First-principles data

ScPd5P (P4/mmm) by r²SCAN -> phonon resistivity ρ_ph perpendicular to c at room temperature 24.16 micro-ohm cm, e-ph resistivity at room temperature (I ∥ c) 14.93 micro-ohm cm, dimensionless electron–phonon coupling λ_el-ph 0.210, electronic MFP λ_e (T = 300 K) 18.10 nm
Si2CGe (P6_3mc), (0001)-plane biaxial strain: -2.25%, cell clamped out of plane by r²SCAN -> phonon resistivity ρ_ph perpendicular to c at room temperature 33.65 micro-ohm cm, e-ph resistivity at room temperature (I ∥ c) 68.28 micro-ohm cm, dimensionless electron–phonon coupling λ_el-ph 0.423, electronic MFP λ_e (T = 300 K) 6.856 nm
BaPdZnGa (R3m) by r²SCAN -> phonon resistivity ρ_ph perpendicular to c at room temperature 26.67 micro-ohm cm, e-ph resistivity at room temperature (I ∥ c) 175.6 micro-ohm cm, dimensionless electron–phonon coupling λ_el-ph 0.700, electronic MFP λ_e (T = 300 K) 4.370 nm
Hf3NbCN3 (P4/mmm) by r²SCAN -> phonon resistivity ρ_ph perpendicular to c at room temperature 20.58 micro-ohm cm, e-ph resistivity at room temperature (I ∥ c) 46.51 micro-ohm cm, dimensionless electron–phonon coupling λ_el-ph 1.072, electronic MFP λ_e (T = 300 K) 3.324 nm